Calculated properties

Q: What does rev-vdW-DF2 give for the reaction SiH2CH3* → CH3* + SiH2* on Si-terminated PtSi(011) (axes b < a < c) (remark: not checked against measurements)?
A: The energy change of the surface reaction, each species adsorbed on its own is -0.33 eV.

Q: What does optB88-vdW//rev-vdW-DF2 give for the reaction (CH3)3CNH2* → (CH3)3CNH* + H* on Mo(321) (remark: not checked against measurements)?
A: The energy change of the surface reaction, each species adsorbed on its own is -1.23 eV.